Simulation summary

RbLiGeF6 (space group P312), +2% biaxial strain in the (11-20) plane by SevenNet-l3i5 (machine-learned potential) → energy relative to the unstrained cell 1.879 meV/atom, mean in-plane stress, positive in tension 0.913 GPa
Rh$_7$Al (space group Fm-3m, #225), -2.25% biaxial strain in the (001) plane, other dimensions held by GFN1-xTB (tight binding) → energy relative to the unstrained cell 18.46 meV/atom, mean in-plane stress, positive in tension -10.82 GPa
Zn$_3$N$_2$ (space group Fmmm, #69), -3.6% uniaxial strain along [001], other dimensions held by PET-MAD-S 1.6 (machine-learned potential) → energy relative to the unstrained cell 17.38 meV/atom, uniaxial stress, positive in tension -14.04 GPa
KLiCrO$_4$ (space group I-4, #82), +1% biaxial strain in the (001) plane by GGA-PBEsol → energy relative to the unstrained cell 0.225 meV/atom, mean in-plane stress, positive in tension 0.309 GPa
CaIn2SiO6 (space group Cc), -3.6% biaxial strain in the (001) plane, other dimensions held by PET-OMAD-S (machine-learned potential) → energy relative to the unstrained cell 23.96 meV/atom, mean in-plane stress, positive in tension -8.814 GPa
ordered Cu$_2$HgSi$_{0.5}$Ge$_{0.5}$S$_2$Se$_2$ (space group P1, #1), -1.6% biaxial strain in the (010) plane by PET-MAD-S 1.6 (machine-learned potential) → energy relative to the unstrained cell 4.209 meV/atom, mean in-plane stress, positive in tension -2.015 GPa
ordered Hf$_{0.5}$Zr$_{0.5}$SnS$_4$ (space group C2/m, #12), -1.2% biaxial strain in the (001) plane by GGA-PBEsol → energy relative to the unstrained cell 2.279 meV/atom, mean in-plane stress, positive in tension -1.231 GPa
PdCu4 (space group P42/m), -1.2% biaxial strain in the (001) plane by PET-MAD-S 1.6 (machine-learned potential) → energy relative to the unstrained cell 1.401 meV/atom, mean in-plane stress, positive in tension -1.612 GPa
TaRh$_3$Co$_3$Al (space group Amm2, #38), +1.5% shear strain between [001] and [010] by MACE-MPA-0 (machine-learned potential) → energy relative to the unstrained cell 0.757 meV/atom, shear stress 1.210 GPa
ordered MoOI$_{0.5}$Cl$_{3.5}$ (space group P1, #1), +1.5% biaxial strain in the (100) plane, other dimensions held by r2SCAN+rVV10 → energy relative to the unstrained cell 1.017 meV/atom, mean in-plane stress, positive in tension 0.595 GPa
alpha-NiS (space group P63/mmc), -1.5% biaxial strain in the (0001) plane by PET-OMAD-S (machine-learned potential) → energy relative to the unstrained cell 1.958 meV/atom, mean in-plane stress, positive in tension -1.964 GPa
KBe2F5 (space group C2), -1% uniaxial strain along [001] by GGA-PBEsol → energy relative to the unstrained cell 0.206 meV/atom, uniaxial stress, positive in tension -0.210 GPa
HfSnO4 (space group Pmn21), +1% uniaxial strain along [001] by DFT-LDA → energy relative to the unstrained cell 0.403 meV/atom, uniaxial stress, positive in tension 1.091 GPa
Ir7Hg (space group Fm-3m), -1% biaxial strain in the (111) plane by PET-MAD-S 1.6 (machine-learned potential) → energy relative to the unstrained cell 5.328 meV/atom, mean in-plane stress, positive in tension -5.894 GPa
TiAg6Al5 (space group Cmmm), +1.5% biaxial strain in the (001) plane, other dimensions held by EAM (force field) → energy relative to the unstrained cell 4.915 meV/atom, mean in-plane stress, positive in tension 2.908 GPa
Fe$_3$Si$_2$ (space group R-3m, #166), -2.25% biaxial strain in the (0001) plane, other dimensions held by r²SCAN (remark: doubtful) → energy relative to the unstrained cell 20.25 meV/atom, mean in-plane stress, positive in tension -11.30 GPa
Mg$_3$Y$_2$Co$_2$ (space group C2/m, #12), +1.5% biaxial strain in the (010) plane by MACE-MPA-0 (machine-learned potential) → energy relative to the unstrained cell 1.063 meV/atom, mean in-plane stress, positive in tension 0.518 GPa
Al8PAs3Sb4 (space group C2), -0.75% uniaxial strain along [010] by MACE-MPA-0 (machine-learned potential) → energy relative to the unstrained cell 0.239 meV/atom, uniaxial stress, positive in tension -0.391 GPa
USbAsO$_6$, 2D sheet, +2% biaxial strain in its plane by PET-OMat-S (machine-learned potential) → energy relative to the unstrained cell 4.328 meV/atom, mean in-plane stress, positive in tension 1.088 N/m
Ga$_2$B$_2$As$_3$Sb (space group P3m1, #156), +1% biaxial strain in the (10-10) plane by PET-MAD-S 1.6 (machine-learned potential) → energy relative to the unstrained cell 2.437 meV/atom, mean in-plane stress, positive in tension 1.927 GPa
ordered CdSnP$_{0.5}$Sb$_{1.5}$ (space group C2, #5), +1.2% biaxial strain in the (001) plane by r²SCAN → energy relative to the unstrained cell 2.018 meV/atom, mean in-plane stress, positive in tension 0.866 GPa
CuAu-ordered In$_{0.5}$Ga$_{0.5}$P (space group P-4m2, #115), -1.2% biaxial strain in the (001) plane by GFN1-xTB (tight binding) → energy relative to the unstrained cell 2.134 meV/atom, mean in-plane stress, positive in tension -1.196 GPa
In2Ga3P5 (space group Imm2), -0.8% biaxial strain in the (100) plane by MACE-MPA-0 (machine-learned potential) → energy relative to the unstrained cell 1.364 meV/atom, mean in-plane stress, positive in tension -1.180 GPa
NbRu2Ni (space group P4/mmm), -1.2% biaxial strain in the (100) plane by SevenNet-0 (machine-learned potential) → energy relative to the unstrained cell 2.184 meV/atom, mean in-plane stress, positive in tension -2.094 GPa